Calculated properties

Task: estimate the PBE+D3(BJ) result for a substitutional bismuth impurity at the tin site in TaSn₂Se₆ (P-3m1, trigonal) (1 of 8 replaced).
Answer: substitution energy 1.01 eV

Task: estimate the DFT (PBEsol) result for a substitutional copper impurity at the silicon site (next to 3 Co, 6 Si and 1 Ti) in TiCoNiSi₆ (P3m1, trigonal) (1 of 24 replaced) (remark: doubtful: it includes the strain energy of another functional's geometry).
Answer: substitution energy 1.02 eV

Q: What does SevenNet-l3i5 (machine-learned potential) give for O substituting for F (site 3 of 3) in Ba2HF3 (R3m) (1 in 12)?
A: The substitution energy is 3.03 eV.

Task: estimate the r²SCAN+D3(BJ) result for a substitutional copper impurity at the zinc site in SnZnTe₂ (R3m, rhombohedral) (1 of 7 replaced).
Answer: substitution energy 0.94 eV

Task: estimate the DFT (PBEsol) result for O substituting for N (site 2 of 4) in Ga5AlN4As2 (P3m1) (1 in 12).
Answer: substitution energy -1.23 eV

Q: What does PET-MAD-S 1.6 (machine-learned potential) give for Br substituting for S (site 1 of 2) in Mg2Hg2SeS3 (Fmm2) (1 in 12)?
A: The substitution energy is -0.19 eV.

Q: What does PET-OMat-S (machine-learned potential) give for a substitutional indium impurity at the mercury site in wurtzite mercury sulfide (P6₃mc, hexagonal) (1 of 18 replaced)?
A: The substitution energy is -1.19 eV.

Q: What does DFT (LDA) give for a substitutional germanium impurity at the aluminum site (next to 6 Al and 6 V) in TiV₃Al₂C₂ (P3m1, trigonal) (1 of 8 replaced) (remark: doubtful: it includes the strain energy of another functional's geometry)?
A: The substitution energy is -0.07 eV.